DFT results

| Compound | Space group | Method | Result | experiment |
|---|---|---|---|---|
| AgNiCl3 | R3c | HSE | computed direct band gap 3.67 eV | - |
| MgAg3PS | No. 216 | r²SCAN+rVV10 | computed direct band gap 0.92 eV | - |
| MgBe2F6 | No. 5 | HSE | computed direct band gap 9.36 eV; crystal density 1.66 g/cm3; energy relative to the most stable decomposition products 56 meV/atom | - |
| La2CoCrO6 | No. 14 | r²SCAN | computed direct band gap 1.12 eV | - |
| CaPtSc2O5 | No. 63 | HSE | computed direct band gap 3.08 eV | - |
| ZnSiP2 (zinc silicon phosphide) | No. 115 | HSE | computed direct band gap 1.45 eV | ZnSiP2 (I-42d): smallest direct gap = 3.03 eV (80 K, thermoreflection) |
| Mn3FeTe4 | No. 121 | HSE | computed direct band gap 2.68 eV | - |
| CaPdF4 | No. 140 | HSE | computed direct band gap 3.49 eV; crystal density 4.51 g/cm3; energy relative to the most stable decomposition products -9 meV/atom | density = 4.59 g/cm³ (KBrF4 type, pycnometry) |
| NaSO2 | No. 13 | HSE | computed direct band gap 3.46 eV | - |
| Tl2AgScI6 | No. 225 | HSE | computed direct band gap 3.06 eV | - |
| Rb3N2Br9 | No. 123 | HSE | computed direct band gap 2.59 eV | - |
| Hf2OsPtSb2 | No. 122 | HSE | computed direct band gap 1.46 eV | - |